Calculated properties

Formula; Case; Method; Remark; Grafting energy per molecule from the vapour onto the ungrafted surface (favourable when negative) [eV]
bare Al(111); ordered monolayer of the sulfonic acid C6H6O3S (R-SO3H → RSO3* + ½ H2, R = phenyl), 4.15 molecules per nm², 2 per cell; BEEF-vdW on rev-vdW-DF2 geometries; "not checked against measurements; a thicker slab binds a little more weakly"; -1.97